Formula & Symmetry & Theory & Result \\
\hline
CoRhPt2 & Cmmm & DFT (r2SCAN) & Co 3d partial density of states at the Fermi level per eV per Co atom 1.01; Rh 4d partial density of states at the Fermi level per eV per Rh atom 1.18; Pt 5d partial density of states at the Fermi level per eV per Pt atom 0.60 \\
Rb3SbS4 & Pnma & r²SCAN+rVV10 & computed minimum vertical gap between the valence and conduction bands 2.56 eV; computed band gap in the presence of spin-orbit coupling 2.56 eV \\
monoclinic Rb$_3$PrNd$_2$S$_6$ & C2/m, no. 12 & r²SCAN+rVV10 & m$_h$* (∥ b) 0.73 m_e; hole effective mass along the a axis 0.73 m_e; hole effective mass perpendicular to the ab plane 3.9 m_e \\
monoclinic Rb3GdBr2Cl4 & C2, #5 & r²SCAN+rVV10 & volume magnetization μ$_{0M}$ 0.21 T \\
tetragonal Y$_5$AlGe$_2$ & I4/mcm, no. 140 & DFT (r2SCAN) & EFG V$_{zz}$ (Al) -0.24 ×10²¹ V/m²; electric field gradient asymmetry η at the aluminum nucleus 0.00; Al quadrupolar coupling magnitude 0.864 MHz; highest nuclear quadrupole resonance frequency of aluminum 0.259 MHz; EFG V$_{zz}$ (Ge) 4.65 ×10²¹ V/m²; electric field gradient asymmetry η at the germanium nucleus 0.75 \\
monoclinic Pd$_2$TiTe$_3$ & P2$_1$/m, no. 11 & r²SCAN+rVV10 & elastic constant C$_{44}$ 29.6 GPa; elastic constant C$_{55}$ 15.1 GPa; elastic constant C$_{66}$ 14.2 GPa; elastic constant C$_{15}$ -1.3 GPa; elastic constant C$_{25}$ -6.6 GPa; elastic constant C$_{35}$ -15.1 GPa \\
tetragonal FePd$_4$CuGa$_2$ & P4/mmm, no. 123 & DFT (r2SCAN) & largest sphere-integrated spin magnetisation 3.23 μB \\
tetragonal Cs$_4$TeS & P4/mmm, no. 123 & r²SCAN with spin–orbit coupling & SOC-induced valence-band spin splitting 0.00 meV; VB spin-splitting coefficient α 0.00 eV Å; spin splitting of the conduction band 0.00 meV; coefficient α of the linear-in-k spin splitting in the conduction band 0.00 eV Å \\
rhombohedral La$_3$Ni$_8$Ga & R3m, no. 160 & DFT (r2SCAN) & La 5d partial density of states at the Fermi level per eV per La atom 0.41; La 4f partial density of states at the Fermi level per eV per La atom 0.054; Ni 3d partial density of states at the Fermi level per eV per Ni atom 0.52; Ga 4s partial density of states at the Fermi level per eV per Ga atom 0.036; Ga 4p partial density of states at the Fermi level per eV per Ga atom 0.58 \\
Cr3CoAs4 & P2/m & DFT (r2SCAN) & K$_0$ 111 GPa \\
Pd6ZnAl5 & Immm & DFT (r2SCAN) & absorptive part of the interband relative permittivity at 0.5 eV 14; absorptive part of the interband relative permittivity at 0.75 eV 3.8; absorptive part of the interband relative permittivity at 1 eV 1.7; absorptive part of the interband relative permittivity at 1.25 eV 0.99; absorptive part of the interband relative permittivity at 1.5 eV 0.68; absorptive part of the interband relative permittivity at 2 eV 1.1 \\
rhombohedral LiAuI$_2$ & R$\bar{3}$m, no. 166 & r²SCAN with spin–orbit coupling & electronic band gap at the r2SCAN+SOC level 2.18 eV \\